DFT results

1. the reaction C2H2* → 2 CH* on Rh(111) precovered with 15.9 Zn per nm², 1.01 nm² cell: r²SCAN+rVV10//rev-vdW-DF2 (remark: not checked against measurements; the slab's lower magnetic state isn't used) reaction energy (each species adsorbed separately) 2.05 eV
2. SiO₂ (amorphous), reaction Si-O + H2O → Si-OH + H-O of one molecule with one Si-O bond, lowest found in a search over such bonds: r²SCAN+rVV10 (remark: this method missed its lab check on reaction energies; a learned potential made the glass) reaction energy (from the free gas and the empty glass, negative if favourable) -0.89 eV
3. reaction SiBr* + H* → HBr* + Si* on Si-terminated hexagonal MoSi2(10-11): RPBE//rev-vdW-DF2 (remark: not checked against measurements) reaction energy (each species adsorbed separately) 1.23 eV
4. clean GaN(10-10), reaction Zn(C2H5)2(g) → ZnC2H5* + C2H5* (dissociative adsorption; ZnC2H5 goes to the N atom and C2H5 to the Ga atom) at two top atoms that surface each other across a trough (bare Ga and bare N), 1.32 nm² cell: HSE06-D3(BJ)//r²SCAN+rVV10 (remark: not checked against measurements) reaction energy (from the separated reactants to the product) -2.36 eV
5. elementary step CH₃CH* → CH₃* + CH* on CoSi(100) with mixed Co/Si termination: rev-vdW-DF2 (remark: not checked against measurements) reaction energy (each species adsorbed separately) 0.14 eV
6. amorphous Al2O3 with 7.2 OH per nm², reaction Si3H8 → SiH(SiH3)2* + H*, 1.11 nm² cell: ωB97M-V//r²SCAN+rVV10 (remark: not checked against measurements; a product has no bond to the surface, and might desorb; one patch of a glass that a learned potential made; the slab has a lower form) reaction energy (from the separated reactants to the adsorbed products, with the surface annealed) -0.29 eV
7. decomposition of adsorbed Co(CO)₂(NO) to adsorbed Co(CO)(NO) and adsorbed CO on the Co(0001) surface: RPBE//rev-vdW-DF2 (remark: this method puts whole depositions too far uphill; a ligand is bound by another atom than usual) reaction energy (each species adsorbed separately) 0.39 eV
8. mono-H-terminated Si(111), one H per top-layer Si, etch step F2(g) → F (on its neighbour Si and a further Si) + F (on the site's own Si), with the surface's Si-Si parted (the first reaction of F2 near the Si-Si back bond of (*Si)3SiH), 1.15 nm² cell: r²SCAN+rVV10 (remark: not checked against measurements) reaction energy (from the separated reactants to the product) -5.20 eV
9. rearrangement of a ring-shaped C5 cluster adsorbed on Ir(111) into adsorbed CCCCC, ring-C5: a ring of bare carbon atoms: r²SCAN+rVV10//rev-vdW-DF2 (remark: not checked against measurements) reaction energy (each species adsorbed separately) -1.33 eV
10. loss of one I atom from adsorbed CH₃CH₂I to the Mo(110) surface, leaving C₂H₅* and I*: r²SCAN+rVV10//rev-vdW-DF2 (remark: not checked against measurements) reaction energy (each species adsorbed separately) -2.31 eV
11. elementary step *Al(N(CH₃)₂)(Me-amd) → *Al(Me-amd) + *N(CH₃)₂ over Al/Sc-terminated Al₃Sc(111), Me-amd: N,N'-dimethylacetamidinate: RPBE//rev-vdW-DF2 (remark: this method puts whole depositions too far uphill) reaction energy (each species adsorbed separately) 0.64 eV
12. bond scission in SiH₃Cl* yielding SiH₂Cl* + H* on TiSi₂(111) (Strukturbericht C54, Si-terminated, 8.8 preadsorbed Si* per nm²), 1.36 nm² cell: r²SCAN+rVV10//rev-vdW-DF2 (remark: not checked against measurements) reaction energy (each species adsorbed separately) -0.69 eV